* Cl<sub>6</sub>HgIn<sub>2</sub>Zn<sub>2</sub> [P-1]: r2SCAN+rVV10 shortest Zn–Cl bond length 2.23 angstrom, shortest In–Cl bond length 2.98 angstrom, shortest Hg–In bond length 3.11 angstrom
* Pt<sub>2</sub>Sc<sub>4</sub>Zn [R-3m]: DFT (r2SCAN) DOS(E<sub>F</sub>) (with SOC) 0.51 per eV per atom, cohesion energy calculated with SO coupling 4.90 eV atom⁻¹
* CoTa<sub>4</sub>Te<sub>4</sub> [Pbam]: r2SCAN+rVV10 Co 3d PDOS at E<sub>F</sub> (states/eV/Co atom) 0.59, Ta 5d PDOS at E<sub>F</sub> (states/eV/Ta atom) 0.56, Te 5s PDOS at E<sub>F</sub> (states/eV/Te atom) 0.004, Te 5p PDOS at E<sub>F</sub> (states/eV/Te atom) 0.14
* B<sub>2</sub>Eu<sub>2</sub>GeO<sub>8</sub> [Pbcn]: DFT (r2SCAN) average atomic basin volume of europium from Bader analysis 14.8 Å³, average atomic basin volume of germanium from Bader analysis 7.6 Å³, average atomic basin volume of boron from Bader analysis 1.2 Å³, average atomic basin volume of oxygen from Bader analysis 12.8 Å³
* CFe<sub>2</sub>Ge<sub>2</sub>Sr<sub>2</sub> [C2/m]: DFT (r2SCAN) shortest Fe–C bond length 1.79 angstrom, shortest Fe–Ge bond length 2.40 angstrom, shortest Sr–C bond length 2.82 angstrom
* KC<sub>4</sub>N<sub>3</sub> (potassium tricyanomethanide) [P-1]: DFT (r2SCAN) calculated change in the smallest direct energy gap per unit volumetric strain 0.01 eV, bulk modulus (K) 9.9 GPa
* CSi<sub>2</sub>Y<sub>6</sub> [P2<sub>1</sub>/c]: DFT (r2SCAN) spontaneous magnetization 0.17 T, spin polarization at the Fermi level -27 %
* BCaNi<sub>4</sub> [P6/mmm]: DFT (r2SCAN) G 66.5 GPa, elastic modulus (E) 174 GPa, lateral contraction ratio ν 0.31, crystallographic density D<sub>x</sub> 6.48 g/cc, bulk modulus (K) 150 GPa, universal anisotropy index A^U 0.12
* MgMn<sub>2</sub>O<sub>4</sub> (magnesium manganite) [I4<sub>1</sub>/a]: r2SCAN+U average on-site plus induced spin moment μ<sub>s</sub> per Mn 4 Bohr magnetons
* C<sub>15</sub>H<sub>14</sub>N<sub>2</sub>O<sub>4</sub> [C2/c]: r2SCAN+rVV10 nitrogen 2p occupation number per atom 3.6, mean energy of the filled nitrogen 2p states measured from the valence band edge -3.11 eV
* Cu3RuO6 [R-3]: r2SCAN+U spontaneous magnetization 0.11 T, spin polarization at the Fermi level -99 %
* CsH<sub>2</sub>Pd [Cmcm]: DFT (r2SCAN) volume per atom 22 Å3/atom
* AlCoNb [P-62m]: DFT (r2SCAN) on-site magnetic moment m_Nb 0.05 Bohr magnetons
* Sb<sub>2</sub>ScZr [I4<sub>1</sub>/amd]: r2SCAN+rVV10 mean Bader charge on scandium atoms 1.55 e, mean Bader charge on zirconium atoms 1.53 e, mean Bader charge on antimony atoms -1.54 e
* AuCo<sub>2</sub>Hf [P4/mmm]: DFT (r2SCAN) interband part of Im ε(ω) at a photon energy of 3 eV 30, interband part of Im ε(ω) at a photon energy of 5 eV 6.4
* Li3In3CrCl8 [C2/m]: r2SCAN+U hole mass 2° off the a-axis 3.0 m_e, hole mass along the b-axis 12 m_e, hole effective mass at 2° from the normal to the ab plane 26 m_e
* Sc2Co2Sn [Immm]: DFT (r2SCAN) net magnetic moment μ 0.2 μ_B/atom
* Y2TiAlN [P4/mmm]: DFT (r2SCAN) volume per atom 19 Å3/atom
* Sr2CuRhO6 [I4/m]: DFT (r2SCAN) free-carrier plasma frequency 2.00 eV, rms band velocity at the Fermi level 3.05 ×10⁵ m/s, resistivity–mean free path product (ρλ) 43.4 ×10⁻¹⁶ Ω m², ħω_p,min 1.71 eV, highest plasma frequency ω<sub>p</sub> in any direction 2.47 eV, ρ<sub>0λ</sub> along the best axis 33.4 ×10⁻¹⁶ Ω m²
* Cu<sub>2</sub>HfMg [P4/mmm]: DFT (r2SCAN) elastic tensor component C<sub>11</sub> 119 GPa, elastic tensor component C<sub>12</sub> 72.7 GPa, elastic tensor component C<sub>13</sub> 72.7 GPa, elastic tensor component C<sub>33</sub> 145 GPa, elastic tensor component C<sub>44</sub> 55.4 GPa, elastic tensor component C<sub>66</sub> 75.3 GPa
* CrMg<sub>2</sub>N<sub>4</sub>Ta [P2/m]: r2SCAN shifted to the HSE06 gap zero-frequency electronic refractive index 2.89, high-frequency dielectric constant 8.33, RI at 589 nm 3.25, birefringence Δn at long wavelengths 0.408, Δn(589 nm) 0.580, direct-transition absorption onset at α = 1 × 10⁴ cm⁻¹ 1.70 eV
* NiPSb [P2<sub>1</sub>/c]: DFT (r2SCAN) DOS(E<sub>F</sub>) (with SOC) 0.37 per eV per atom
* BrGa<sub>2</sub>ILa<sub>2</sub> [P3m1]: r2SCAN+rVV10 minimum Ga–Ga interatomic distance 2.57 angstrom, shortest La–Br bond length 3.08 angstrom, shortest La–Ga bond length 3.08 angstrom, shortest La–I bond length 3.28 angstrom
* Cl<sub>6</sub>CuIRb [C2]: r2SCAN+rVV10 energy above hull (E<sub>hull</sub>) 91 meV atom⁻¹, E<sub>coh</sub> per atom 2.48 eV atom⁻¹, crystallographic density D<sub>x</sub> 2.96 g/cc, formation enthalpy with spin-orbit coupling -0.891 eV atom⁻¹
* Al<sub>4</sub>Au<sub>3</sub>Ca<sub>2</sub>Zn [P-4m2]: DFT (r2SCAN) G 26.5 GPa, elastic modulus (E) 72.1 GPa, lateral contraction ratio ν 0.36, crystallographic density D<sub>x</sub> 7.06 g/cc, bulk modulus (K) 83.9 GPa, universal anisotropy index A^U 0.25
* Ag<sub>3</sub>As<sub>2</sub>Sr [C2/m]: DFT (r2SCAN) mean Bader charge on strontium atoms 1.45 e, mean Bader charge on silver atoms 0.03 e, mean Bader charge on arsenic atoms -0.76 e
* Sc<sub>2</sub>Se<sub>3</sub> (scandium(III) selenide) [P-1]: DFT (r2SCAN) mean Bader charge on scandium atoms 1.81 e, mean Bader charge on selenium atoms -1.20 e
* In<sub>12</sub>La<sub>2</sub>Pd<sub>7</sub> [P-6]: DFT (r2SCAN) ΔH<sub>f</sub> -0.6 eV atom⁻¹
* B<sub>2</sub>Ni<sub>5</sub>Y [Immm]: DFT (r2SCAN) unscreened free-carrier plasma energy ħω_p 4.32 eV, smallest eigenvalue of the unscreened plasma frequency tensor 3.33 eV, lowest plasmon energy 17.88 eV, plasmonic figure of merit −ε′/ε″ at 633 nm 0.40, total solar absorptance of an opaque surface 36 %, visible light transmittance of a 10 nm film 22 %
* Li4YTaO6 [C2]: hybrid DFT (HSE06) calculated E<sub>g</sub> 5.9 eV
* Cl<sub>2</sub>Fr<sub>2</sub>I<sub>2</sub>Pb [I4/mmm]: r2SCAN+rVV10 pressure coefficient of the band gap dE_g/dP -96.0 meV/GPa, calculated band gap volume deformation potential 1.65 eV, calculated change in the smallest direct energy gap per unit volumetric strain 1.65 eV, bulk modulus (K) 17.1 GPa
* ScRhIn [Pnma]: DFT (r2SCAN) average atomic basin volume of scandium from Bader analysis 11.6 Å³, average atomic basin volume of rhodium from Bader analysis 24.8 Å³, average atomic basin volume of indium from Bader analysis 21.1 Å³